Simulation summary

compound  symmetry  system  theory  theoretical band gap [eV]
orthorhombic ordered ZnSn0.5Ge0.5N2  Pmn21, no. 31  -  DFT-HSE06  1.95
BaAuSbSe3  P21/m  (010) surface, 4.1 Å film  rev-vdW-DF2  0.42
monoclinic Bi2SnAu2  P21/m, no. 11  (010) slab, thickness t = 8.6 Å  DFT-HSE06  0.00
tetragonal Pd2Te  I4/mmm, no. 139  (001) slab, thickness t = 12.3 Å  DFT-r2SCAN  0.00